{"compound": "ThRu2Ge2", "space_group": "No. 139", "system": "neutral Ru-site vacancy, 25-atom supercell, referenced to the pure elements", "method": "DFT (r2SCAN)", "energy of formation [eV]": 1.49}
{"compound": "BPS4", "space_group": "No. 23", "system": "neutral P-site vacancy, biaxially strained by +2.4% in the (001) plane, supercell of 36 atoms, pure-element chemical potentials", "method": "rev-vdW-DF2", "energy of formation [eV]": 2.72}
{"compound": "TaCuAl10", "space_group": "No. 2", "system": "neutral interstitial C atom, 36-atom supercell, referenced to the pure elements", "method": "DFT (PBEsol)", "energy of formation [eV]": 0.94}
{"compound": "Ni", "system": "neutral lattice vacancy, 27-atom supercell, referenced to the pure elements", "experiment": "Ni (Fm-3m): vacancy formation energy = 1.74 eV", "method": "PET-OMat-S (machine-learned potential)", "energy of formation [eV]": 1.57}
{"compound": "Al2CS", "space_group": "R3m", "system": "neutral O interstitial, 28-atom cell, from the pure elements", "method": "SCAN", "remark": "doubtful: it includes the strain energy of another functional's geometry", "energy of formation [eV]": -1.66}
{"compound": "Na2CdSiO4", "space_group": "C2221", "system": "neutral O vacancy (site 2 of 2), 32-atom cell, from the pure elements", "method": "LAK", "remark": "doubtful: it includes the strain energy of another functional's geometry", "energy of formation [eV]": 4.83}
{"compound": "ordered Ge1.5Si1.5N4", "space_group": "No. 174", "system": "neutral N-site vacancy (next to 1 Ge and 2 Si), 28-atom supercell, referenced to the pure elements", "method": "DFT (PBEsol)", "remark": "doubtful", "energy of formation [eV]": 4.34}
{"compound": "ordered Si0.75Ge0.25O2", "space_group": "No. 1", "system": "neutral O-site vacancy (site 2 of 8), 24-atom supercell, referenced to the pure elements", "method": "MACE-MPA-0 (machine-learned potential)", "energy of formation [eV]": 4.79}
{"compound": "1T-NbS2", "system": "neutral interstitial S, Nb-rich chemical potentials, 27 atoms per supercell, biaxial ε∥ = +1% in (0001)", "method": "PET-OMat-S (machine-learned potential)", "remark": "doubtful: it includes the strain energy of another functional's geometry", "energy of formation [eV]": 4.39}
{"compound": "HfTiSn2S8", "space_group": "C2/m", "system": "neutral S vacancy (next to 2 Sn and 1 Ti), 24-atom cell, from the pure elements", "method": "DFT (PBE)", "energy of formation [eV]": 0.88}
{"compound": "TaWS4", "space_group": "No. 187", "system": "neutral S-site vacancy (next to 3 Ta), 24-atom supercell, referenced to the pure elements", "method": "DFT (r2SCAN)", "remark": "doubtful: it includes the strain energy of another functional's geometry", "energy of formation [eV]": 2.69}
{"compound": "Cd2SSe", "space_group": "R3m", "system": "neutral S-on-Se antisite (site 2 of 2), 32-atom cell, from the pure elements", "method": "PET-OMat-S (machine-learned potential)", "energy of formation [eV]": -0.05}